{"formula": "reaction [Ru(H2O)6]³⁺ + C3H10N2 ⇌ [Ru(C3H10N2)(H2O)4]³⁺ + 2 H2O in aqueous solution", "case": "ligand, in any protonation state: 1,3-diaminopropane", "xc": "r²SCAN-D4/SMD//B3LYP-D4 with 12 explicit outer waters", "remark": "the same calculation in ωB97M-V/SMD missed its lab check; the method's mean absolute error on like measurements is 1.9 log units", "log10 of the binding constant at 25 °C": 21.0}
{"formula": "SiHF3 adsorbed on Si-terminated Mo5Si3(110)", "xc": "detailed balance with unit sticking on r²SCAN+rVV10//rev-vdW-DF2", "remark": "the same calculation in rev-vdW-DF2 missed its lab check on binding energies; some starts fell apart, so it may be short-lived", "log10 of the desorption rate constant in s⁻¹ (200 °C)": 12.7, "log10 of the desorption rate constant in s⁻¹ (300 °C)": 13.0, "log10 of the desorption rate constant in s⁻¹ (400 °C)": 13.2}
{"formula": "Si(001)-(2×1):Cl at an in-plane strain of −1.5%", "case": "reaction SiCl2(g) + Cl* → SiCl3* (insertion in a surface bond) at a surface Si atom, 2.29 nm² surface cell", "xc": "transition-state theory on ωB97M-V//r²SCAN+rVV10 with a CCSD(T) cluster correction", "remark": "not checked against measurements", "log10 of the rate of crossing the barrier in s⁻¹ (from the gas at 1 Torr, per free site, 400 °C)": -1.8, "log10 of the rate of crossing the barrier in s⁻¹ (from the gas at 1 Torr, per free site, 600 °C)": -1.0, "log10 of the rate of crossing the barrier in s⁻¹ (from the gas at 1 Torr, per free site, 800 °C)": -0.5, "log10 of the rate of crossing the barrier in s⁻¹ (from the gas at 1 Torr, per free site, 1000 °C)": -0.2, "log10 of the rate constant of crossing the barrier in s⁻¹ (from the adsorbed state, 400 °C)": 7.1, "log10 of the rate constant of crossing the barrier in s⁻¹ (from the adsorbed state, 600 °C)": 8.1}
{"formula": "bimolecular oxidative-addition reaction between CuI(g) and HCl(g) producing CuHClI(g)", "xc": "transition-state theory with Eckart tunneling on CCSD(T)//ωB97X-D3(BJ)", "remark": "the same calculation in ωB97M-V missed its lab check on rates; a large T1 diagnostic; needs a change of spin, so may be far slower; may be far slower at low pressure; a path in another spin may be far faster; its basis overbinds saddles with such heavy atoms, so the barrier is probably too low", "log10 of the rate constant in cm³ molecule⁻¹ s⁻¹ (100 °C, triplet path, high-pressure limit)": -48.7, "log10 of the rate constant in cm³ molecule⁻¹ s⁻¹ (200 °C, triplet path, high-pressure limit)": -40.7, "log10 of the rate constant in cm³ molecule⁻¹ s⁻¹ (300 °C, triplet path, high-pressure limit)": -35.5, "log10 of the rate constant in cm³ molecule⁻¹ s⁻¹ (400 °C, triplet path, high-pressure limit)": -31.8}
{"formula": "N_O defect in amorphous Ga2O3", "case": "at the position of a host O atom formerly bound to Ga (1.83 Å), Ga (1.90 Å) and Ga (1.93 Å)", "xc": "DD-PBE0", "remark": "a learned potential made the glass; not checked against measurements, and a related check on crystals missed; a single hole may be bound too weakly; one site in one model", "effective correlation energy U [eV]": 0.40}
{"formula": "gas-phase reaction La(dmp)3 → La(dmp)2 + dmp", "case": "dmp: 3-dimethylaminopropyl", "xc": "PBE0-D3(BJ)", "La-C distance to the leaving ligand in the reactant [Å]": 2.576, "La-N distance to the leaving ligand in the reactant [Å]": 2.864, "total Wiberg-Mayer bond order to the leaving ligand": 0.90, "Bader charge on the leaving ligand in the reactant [e]": -0.67, "electronic dissociation energy to unrelaxed fragments [kJ/mol]": 369}
{"formula": "amorphous In-Ga-Zn oxide (In:Ga:Zn = 5:1:6)", "case": "O atom (bonded to 1 In and 3 Zn; 3.65 Å from the defect) at interstitial H (charge -1; as a hydroxyl; nearest metals Zn at 2.3 Å, In at 2.6 Å, In at 2.8 Å, Zn at 2.9 Å and In at 2.9 Å)", "xc": "r2SCAN", "remark": "not checked against measurements; a learned potential made the glass; it may ionize in a larger cell; metals trap two of the electrons, and in HSE06 such forms are almost never as stable as charge +1; without the cell's charged background, about 0.2 eV higher per unit of positive charge; with the core hole its sign may differ", "initial-state O 1s binding-energy shift (relative to its element's mean in the defect-free film) [eV]": 0.26, "initial-state O 1s binding-energy shift (relative to the same atom without the defect) [eV]": 0.13}
{"formula": "H2O/2OH defect from one additional water molecule in amorphous In-Ga-Zn-O (cation composition 3:1:2)", "case": "Fermi level at the conduction band minimum, against water vapour", "xc": "r2SCAN", "remark": "a learned potential made the glass; not checked against measurements, and a related check on crystals missed; without dispersion", "standard deviation over sites beside voids of the formation energy (charge 0, as two hydroxyls) [eV]": 0.43, "standard deviation over sites beside voids of the formation energy (charge 0, as a whole molecule) [eV]": 0.22}
{"formula": "NH2/NH-terminated a-Si3N4 (4.3 NH2 nm⁻², 4.3 NH nm⁻²)", "case": "Hf atom (in Br3Hf; bonded to 3 Br, and to 2 N of the surface) of reacted HfBr4 (split into Br3Hf (on N) and Br (on Si)), coverage 0.86 × 10¹⁴ cm⁻²", "xc": "r²SCAN ΔSCF on r²SCAN+rVV10 geometries", "remark": "its lab check passed, but had no case like this; one small patch, and a learned potential made the glass; the surface is metastable, as it has a lower form; its calibration, in a metal, may not carry over; other products may be lower; less sure, as electrons probably drifted into a level that the hole pulls down; less sure for a transition metal in a compound", "core-level Hf 4f7/2 binding energy (from the vacuum level of the adsorbate-free surface, calibrated to one measured line) [eV]": 20.99}
{"formula": "clean Rh(111)", "case": "ordered monolayer of the thiol C12H26S (R-SH → RS* + ½ H2, R = dodecyl), coverage 4.02 molecules nm⁻², 1 per surface cell", "xc": "rev-vdW-DF2", "remark": "not checked against measurements", "reaction energy per molecule (from the uncoated surface and the gas, negative if favourable) [eV]": -2.96, "reaction energy per area (from the uncoated surface and the gas, negative if favourable) [eV/nm²]": -11.9, "work function of the uncoated surface [eV]": 5.47}
{"formula": "aqueous cleavage of the Si-N bond of Si(NHSiH3)3-NH2 (a cluster model of silicon nitride) by H2O2 (keeping its O-O bond)", "case": "associative pathway, 3 additional explicit waters, etchant concentration 1 mol/L", "xc": "PBE0-D3(BJ)/SMD//B3LYP-D4", "remark": "this method missed its lab check; ωB97M-V's Si-N barriers are far below those from measured etch rates", "Gibbs energy barrier at 25 °C (largest rise from the reactants or any minimum reached first) [kJ/mol]": 54.1, "log10 of the Eyring rate per bond in s⁻¹ (25 °C, 1 mol/L of etchant)": 3.3}
{"formula": "amorphous SiO2 with 4.1 OH per nm²", "case": "bis(ethylcyclopentadienyl)ruthenium adsorbed on a full inhibitor layer of hexamethyldisilazane (bound by SiMe3(NHSiMe3) + H* → SiC3H9* + SiC3H11N; 2.8 per nm²), 1.45 nm² cell, gas at 10 Pa", "xc": "transition-state theory on rev-vdW-DF2//r²SCAN+rVV10", "remark": "not checked against measurements; one patch of a glass that a learned potential made; the slab has a lower form; with estimated vibrations", "log10 of the equilibrium fractional coverage by the intact molecule, ignoring reactions (250 °C)": -10.5}